one F atom replacing one O atom in a-Ga2O3, O site, d(Ga–O) = 1.86, 1.89, 1.96 Å in the defect-free cell / r²SCAN (remark: a learned potential made the glass; not checked against measurements; one site in one model) / energy change on filling the oxygen vacancy from ½F2 (charge 0 before and +1 after, Fermi level at the conduction band edge, negative if favourable) -4.33 eV / energy change on filling the oxygen vacancy from ½F2 (charge +2 before and +1 after, Fermi level at the conduction band edge, negative if favourable) -5.03 eV
3C-SiC (F-43m), Pt on Si's site / HSE / emission linewidth at room temperature for hole capture by the 0 charge state 0.38 eV
a-InGaZnO (In:Ga:Zn = 1:3:2), 12 In atoms, quenched structure 3, no defects / LAK on r²SCAN geometries (remark: such values missed their lab check, which had only other elements; a learned potential made the glass) / mean absolute C_Q(¹¹⁵In) (all sites) 175 MHz / mean absolute value of C_Q (e²qQ/h) for ¹¹⁵In in the 6 InO5 polyhedra 193 MHz / mean absolute value of C_Q (e²qQ/h) for ¹¹⁵In in the 6 InO6 polyhedra 156 MHz
amorphous In-Ga oxide (In:Ga = 1:1), O atom (bonded to 3 Ga; 3.03 Å from the defect) at an O vacancy holding one H (charge +1; as H on metal; the missing O was bonded to 1 In and 2 Ga; nearest metals Ga at 1.8 Å, Ga at 2.2 Å, In at 2.5 Å, Ga at 2.8 Å and In at 3.6 Å) / r²SCAN (remark: such values missed their lab check; a learned potential made the glass) / ¹⁷O C_Q 4.04 MHz / quadrupolar asymmetry parameter ηQ 0.11
CoSi2 (Fm-3m), (221) facet, outer planes as cut: Co/Si2/Co/Si2 at depths of 0.0/0.4/0.9/1.3 Å / rev-vdW-DF2 (remark: not checked against measurements) / γ_surf (at mid-range chemical potentials) 2.21 J/m² / γ_surf (Si-poor limit) 2.18 J/m² / γ_surf (Si-rich limit) 2.24 J/m²
gas-phase reaction As(NiPr2)3 → As(NHiPr)(NiPr2)2 + propene / transition-state theory on ωB97M(2)//PBE0-D3(BJ) (remark: not checked against measurements) / log10 of the high-pressure-limit rate constant in s⁻¹ at 200 °C -16.0 / log10 of the high-pressure-limit rate constant in s⁻¹ at 300 °C -10.8 / log10 of the high-pressure-limit rate constant in s⁻¹ at 400 °C -7.1
bare NiAl(110), surface Al atom (bonded to 6 Ni and 3 Al, and to Cl of the adsorbate; 0.1 Å above the adsorbate-free surface's top heavy atom; one of 4 alike) beside intact adsorbed SnCl4, coverage 1.08 per nm² / r²SCAN ΔSCF on r²SCAN+rVV10 geometries (remark: its lab check passed, but had no case like this; partly dissociated, with a bond stretched by over 18%; at best metastable, as a reacted form is lower) / binding energy offset of the aluminum 2p3/2 photoemission peak from the substrate's own peak 0.33 eV / initial-state term of ΔEB(Al 2p3/2) relative to the substrate line 0.41 eV / Al 2p3/2 final-state shift vs. the substrate line -0.08 eV
Nb7BaO9 (P4/mmm), crystal structure from r2SCAN / GGA-PBEsol / ⟨vF⟩ 4.51 ×10⁵ m/s
amorphous In2O3, O atom (bonded to 3 In at 2.12 to 2.17 Å), defect-free, quenched sample 3 / HSE06 on r²SCAN geometries (remark: such values missed their lab check; a learned potential made the glass) / ¹⁷O C_Q 4.32 MHz
polar Pca2₁ Hf0.5Zr0.5O2 with cation-site fractions of 12.5% Gd and 12.5% Ta, stress-free, one Hf12Zr12Gd4Ta4O64 SQS, homogeneous ferroelectric reversal, oxygen shifting across the cation planes via the Pbcm phase / GGA-PBEsol (remark: not checked against measurements) / ferroelectric switching barrier 130.1 meV per formula unit / energy of the switched state relative to the initial state, with the dopant sites unchanged 0.3 meV per formula unit / half of the polarisation reversal 2P_s along the c-axis 66.9 μC cm⁻²
zincblende AlP, Sb-for-Al substitution, q = +2 / HSE06 (partly with r²SCAN force constants) + T-matrix (remark: not checked against measurements; the defect's scattering is probably a little low; a weak resonance can come from the cell's size) / resonant frequency of phonon–defect scattering 2.7 THz
α-AlF3 (11-20), reaction AlCl3* → Al vacancy + AlCl3(g) at a top Al atom (originally bonded to 5 F), 1.39 nm² slab cell / RPBE//r²SCAN+rVV10 (remark: not checked against measurements; a state may be metastable) / ΔE_des of the etch product 0.39 eV